DFT results

beta-gallium sesquioxide, Ag_Ga, Ga site type: 6 × O at mean 2.00 Å, spin polarization 0 μB at q = +2 and 1 μB at q = +1
functional: DD-r2SCAN
remark: a lower electronic state was found; such values missed their lab check
emission FWHM at 0 K for electron capture in charge state +2: 0.52 eV

amorphous In-Zn-O with In:Zn = 1:3, Zn atom (neighbours O at 1.86, 1.91, 2.05 and 2.06 Å; nearest metal Zn at 2.71 Å; 4.7 Å from the defect) at an O vacancy (charge +1; the missing O was bonded to 4 Zn; nearest metals Zn at 1.7 Å, Zn at 2.0 Å, Zn at 2.4 Å, Zn at 2.5 Å and Zn at 3.4 Å)
functional: LAK on r2SCAN geometries
remark: a learned potential made the glass; this form is never the stable one in HSE06
integrated s spin density within the atom's PAW sphere: 0.004 electrons
on-site p spin magnetisation within the PAW radius: 0.004 electrons
spin-up minus spin-down d occupation in the atom's PAW sphere: 0.002 electrons

α-SiO2(0001) (quartz) bearing 9.7 geminal Si-OH groups per nm², ordered monolayer of the silanetriol C6H7F9O3Si (O-H* + R-Si(OH)3 → O-Si(OH)2R* + H2O, R = 1H,1H,2H,2H-perfluorohexyl), molecules packed at 3.25 per nm², 2 to a cell
functional: optB88-vdW on rev-vdW-DF2 geometries
remark: this kind of calculation missed its lab check; such changes were mostly too negative; the silanes aren't cross-linked
ΔΦ (vacuum level shift, no band bending): 1.04 eV

amorphous Ga-Zn oxide (Ga:Zn = 1:5), O atom (bonded to 4 Zn at 1.93 to 2.02 Å), defect-free, quenched sample 1
functional: LAK on r2SCAN geometries
remark: such values missed their lab check; a learned potential made the glass
NQCC C_Q for ¹⁷O: 1.65 MHz